DFT results

According to r²SCAN, the (1 0 0) surface of In-Ga-Sn compound InGa2Sn (P4/nmm, tetragonal) (7.4-Å-thick slab) has a surface energy σ of 0.30 J/m^2. According to HSE06, the (001) surface of BaAg2GeS4 (I222) (11.9 Å film) has a surface energy σ of 0.27 J/m^2. According to r²SCAN, the (1 0 0) surface of potassium gold telluride (KAuTe2) (P4/mbm, tetragonal) (12.1-Å-thick slab) has a surface energy σ of 0.16 J/m^2. According to SevenNet-0 (machine-learned potential), the (0 1 0) surface of alpha-HGaO2 (4.5-Å-thick slab) has a surface energy σ of 0.98 J/m^2. At the r2SCAN+SOC level, the (1 1 0) surface of SrRh2SiGe (P4/nmm, tetragonal) (8.5-Å-thick slab) (remark: doubtful: it includes the strain energy of another functional's geometry) shows a surface energy σ of 1.13 J/m^2. According to SOGGA, the (1 1 0) surface of Y-Au-Ag compound Y2AuAg3 (P4mm, tetragonal) (10.4-Å-thick slab) (remark: doubtful: it includes the strain energy of another functional's geometry) has a surface energy σ of 1.14 J/m^2. At the HSE06 level, the (10-10) surface of tantalum niobium phosphide (Ta2NbP3) (R32, rhombohedral) (4.9-Å-thick slab) (remark: doubtful: it includes the strain energy of another functional's geometry) shows a surface energy σ of 2.58 J/m^2. At the WC level, the (1 0 0) surface of Zr-Au-Al compound Zr2AuAl2 (P4/mbm, tetragonal) (9.8-Å-thick slab) (remark: doubtful: it includes the strain energy of another functional's geometry) shows a surface energy σ of 2.05 J/m^2. At the GGA-PBEsol level, the (010) surface of LaZn2GaGe (Imm2) (6.4 Å film) shows a surface energy σ of 1.05 J/m^2. At the HISS level, the (1 0 0) surface of palladium aluminum germanide (Pd7AlGe2) (I4/mmm, tetragonal) (6.0-Å-thick slab) (remark: doubtful: it includes the strain energy of another functional's geometry) shows a surface energy σ of 1.28 J/m^2. According to r2SCAN+rVV10, the (0 0 1) surface of strontium chromium nitride (Sr2CrN3) (P-1, triclinic) (12.1-Å-thick slab) has a surface energy σ of 1.12 J/m^2. At the HSE06 level, the (11-20) surface of Hf2PSe (R3m, rhombohedral) (5.4-Å-thick slab) (remark: doubtful: it includes the strain energy of another functional's geometry) shows a surface energy σ of 1.22 J/m^2. At the N12 level, the (10-10) surface of RhIn2 (P-62m) (19.2 Å film) (remark: doubtful: it includes the strain energy of another functional's geometry) shows a surface energy σ of 1.09 J/m^2. At the PET-MAD-S 1.6 (machine-learned potential) level, the (11-20) surface of strontium palladium telluride (SrPdTe) (P-6m2, hexagonal) (9.2-Å-thick slab) shows a surface energy σ of 0.77 J/m^2. At the GGA-PBEsol level, the (1 0 0) surface of USiSe (I4/mmm, tetragonal) (7.7-Å-thick slab) shows a surface energy σ of 1.49 J/m^2. According to HSEsol, the (100) surface of Ce2Pd2Pb (P4/mbm) (3.9 Å film) (remark: doubtful: it includes the strain energy of another functional's geometry) has a surface energy σ of 1.43 J/m^2. According to HSE06, the (1 1 0) surface of Sc-Ru-Al compound Sc3Ru2Al (P4/mmm, tetragonal) (4.6-Å-thick slab) (remark: doubtful: it includes the strain energy of another functional's geometry) has a surface energy σ of 1.82 J/m^2. At the vdW-DF2 level, the (1 0 0) surface of lead cadmium sulfide (Pb4CdS5) (Immm, orthorhombic) (8.2-Å-thick slab) (remark: doubtful: it includes the strain energy of another functional's geometry) shows a surface energy σ of 0.34 J/m^2. According to GGA-PBEsol, the (0 1 0) surface of Ti-Ru compound Ti2Ru (Cmcm, orthorhombic) (13.2-Å-thick slab) has a surface energy σ of 2.60 J/m^2. At the r²SCAN level, the (110) surface of Ti2RuRh (Fm-3m) (6.5 Å film) shows a surface energy σ of 2.18 J/m^2. According to HSE06, the (1 0 1) surface of hafnium tin germanide (Hf4SnGe) (P4/mcc, tetragonal) (6.3-Å-thick slab) (remark: doubtful: it includes the strain energy of another functional's geometry) has a surface energy σ of 1.88 J/m^2. According to r2SCAN+SOC, the (0 1 0) surface of Sr-Mg-In compound Sr3MgIn (Cmcm, orthorhombic) (11.0-Å-thick slab) has a surface energy σ of 0.34 J/m^2. According to r²SCAN, the (0 0 1) surface of Fe-Al compound FeAl (Imma, orthorhombic) (4.1-Å-thick slab) has a surface energy σ of 1.66 J/m^2. According to GGA-PBEsol, the (0 0 1) surface of scandium selenide (Sc3Se) (Cmcm, orthorhombic) (4.2-Å-thick slab) has a surface energy σ of 1.62 J/m^2. According to GGA-PBEsol, the (0 0 1) surface of yttrium selenide (Y2Se3) (Fddd, orthorhombic) (18.1-Å-thick slab) has a surface energy σ of 0.52 J/m^2. According to HSE06, the (1 0 0) surface of Ga3AlBAs5 (Imm2, orthorhombic) (5.8-Å-thick slab) (remark: doubtful: it includes the strain energy of another functional's geometry) has a surface energy σ of 0.76 J/m^2. According to GGA-PBEsol, the (0 0 1) surface of K2NiF4-type Sr2CrO4 (12.6-Å-thick slab) has a surface energy σ of 0.65 J/m^2. According to GGA-PBEsol, the (10-10) surface of titanium manganese oxide (TiMn2O6) (P-31m, trigonal) (16.5-Å-thick slab) (remark: not the ground state) has a surface energy σ of 1.90 J/m^2. At the r²SCAN level, the (0 0 1) surface of cesium calcium fluoride (Cs4CaF5) (I4/m, tetragonal) (4.5-Å-thick slab) shows a surface energy σ of 0.21 J/m^2. According to HSE06, the (1 1 0) surface of Mn-Fe-Pd-Ni compound Mn2Fe3Pd3Ni2 (P4mm, tetragonal) (7.6-Å-thick slab) (remark: not the ground state; doubtful: it includes the strain energy of another functional's geometry) has a surface energy σ of 1.46 J/m^2. According to MACE-MPA-0 (machine-learned potential), the (1 1 0) surface of manganese cobalt oxide (MnCoO4) (Imma, orthorhombic) (8.0-Å-thick slab) has a surface energy σ of 0.86 J/m^2. At the r²SCAN level, the (11-20) surface of Sc2PAs (R-3m, rhombohedral) (3.8-Å-thick slab) shows a surface energy σ of 1.28 J/m^2.